Simulation summary

| Formula | Functional | Minimum adatom–Cu distance in the ground-state adsorption geometry [Å] | Elevation above the unadsorbed surface's outermost atom at the energetically lowest site [Å] | net atomic charge from Bader analysis at the most stable site [e] | Size of the adatom's Hirshfeld spin moment at its lowest-energy binding site [μB] | hcp−fcc hollow-site energy difference [eV] |
|---|---|---|---|---|---|---|
| isolated Co_ad on Cu(111) (biaxial tension, ε = 1.5%) | r2SCAN+rVV10 | 2.37 | 1.80 | 0.19 | 2.13 | 0.009 |